{"compound": "CuPd5Cd2", "space_group": "I4/mmm", "method": "SevenNet-l3i5 (machine-learned potential)", "shear modulus (VRH average) [GPa]": 37.57, "Hill Young's modulus E_H [GPa]": 103.0, "C11 [GPa]": 178.5, "C12 [GPa]": 90.73, "C13 [GPa]": 127.7, "C33 [GPa]": 153.6}
{"compound": "tetragonal Pd₈Tl", "space_group": "I4/mmm, #139", "method": "MACE-MPA-0 (machine-learned potential)", "shear modulus (VRH average) [GPa]": 40.31, "Hill Young's modulus E_H [GPa]": 110.0, "C11 [GPa]": 206.6, "C12 [GPa]": 82.55, "C13 [GPa]": 119.7, "C33 [GPa]": 163.8}
{"compound": "rhombohedral LuOF (lutetium oxyfluoride)", "space_group": "R3̄m, #166", "method": "GGA-PBEsol", "shear modulus (VRH average) [GPa]": 68.61, "Hill Young's modulus E_H [GPa]": 179.2, "C11 [GPa]": 253.9, "C12 [GPa]": 114.4, "C13 [GPa]": 110.6}
{"compound": "orthorhombic Cs₃KRb₂Se₆", "space_group": "Imm2, #44", "method": "SevenNet-l3i5 (machine-learned potential)", "shear modulus (VRH average) [GPa]": 2.67, "Hill Young's modulus E_H [GPa]": 7.24, "Poisson's ratio (Voigt–Reuss–Hill average)": 0.355, "aggregate compressional wave velocity V_P [km s⁻¹]": 1.904, "polycrystalline shear wave velocity [km s⁻¹]": 0.903, "Debye temperature from elastic constants [K]": 84.60}
{"compound": "monoclinic K₂AuCuSe₂", "space_group": "C2/m, #12", "method": "r²SCAN", "shear modulus (VRH average) [GPa]": 7.95, "Hill Young's modulus E_H [GPa]": 20.88, "Poisson's ratio (Voigt–Reuss–Hill average)": 0.313, "aggregate compressional wave velocity V_P [km s⁻¹]": 2.578, "polycrystalline shear wave velocity [km s⁻¹]": 1.344}
{"compound": "orthorhombic NbTa₂Ge₂Si₄", "space_group": "Fmm2, #42", "method": "PET-OMAD-S (machine-learned potential)", "shear modulus (VRH average) [GPa]": 102.3, "Hill Young's modulus E_H [GPa]": 253.5, "Poisson's ratio (Voigt–Reuss–Hill average)": 0.238, "aggregate compressional wave velocity V_P [km s⁻¹]": 5.818, "polycrystalline shear wave velocity [km s⁻¹]": 3.409, "Debye temperature from elastic constants [K]": 457.0}
{"compound": "tetragonal ordered Nb₀.₇₅Ta₀.₂₅Ru", "space_group": "P4/mmm, #123", "method": "MACE-MPA-0 (machine-learned potential)", "shear modulus (VRH average) [GPa]": 59.42, "Hill Young's modulus E_H [GPa]": 161.4, "C11 [GPa]": 310.4, "C12 [GPa]": 111.0, "C13 [GPa]": 132.4, "C33 [GPa]": 343.4}
{"compound": "tetragonal Sc₄Au₃Zn", "space_group": "P4/mmm, #123", "method": "MACE-MPA-0 (machine-learned potential)", "shear modulus (VRH average) [GPa]": 40.36, "Hill Young's modulus E_H [GPa]": 103.5, "C11 [GPa]": 116.6, "C12 [GPa]": 60.52, "C13 [GPa]": 59.46, "C33 [GPa]": 119.2}
{"compound": "natrochalcite-type RbH₃Cu₂S₂O₁₀", "method": "SevenNet-0 (machine-learned potential)", "remark": "not the ground state", "shear modulus (VRH average) [GPa]": 18.08, "Hill Young's modulus E_H [GPa]": 44.86, "Poisson's ratio (Voigt–Reuss–Hill average)": 0.241, "aggregate compressional wave velocity V_P [km s⁻¹]": 3.924, "polycrystalline shear wave velocity [km s⁻¹]": 2.293, "Debye temperature from elastic constants [K]": 332.6}
{"compound": "monoclinic CrRu₂Ir₆", "space_group": "C2/m, #12", "method": "MACE-MPA-0 (machine-learned potential)", "shear modulus (VRH average) [GPa]": 192.7, "Hill Young's modulus E_H [GPa]": 492.8, "Poisson's ratio (Voigt–Reuss–Hill average)": 0.279, "aggregate compressional wave velocity V_P [km s⁻¹]": 5.835, "polycrystalline shear wave velocity [km s⁻¹]": 3.231, "Debye temperature from elastic constants [K]": 443.9}
{"compound": "rhombohedral Cr₃Se₄", "space_group": "R3̄, #148", "method": "MACE-MPA-0 (machine-learned potential)", "shear modulus (VRH average) [GPa]": 17.17, "Hill Young's modulus E_H [GPa]": 40.61, "C11 [GPa]": 40.98, "C12 [GPa]": 5.60, "C13 [GPa]": 14.16, "C33 [GPa]": 43.84}
{"compound": "tetragonal LiNa₂AgO₂", "space_group": "I4/mmm, #139", "method": "MACE-MPA-0 (machine-learned potential)", "shear modulus (VRH average) [GPa]": 26.58, "Hill Young's modulus E_H [GPa]": 65.27, "C11 [GPa]": 63.10, "C12 [GPa]": 16.18, "C13 [GPa]": 8.87, "C33 [GPa]": 205.7}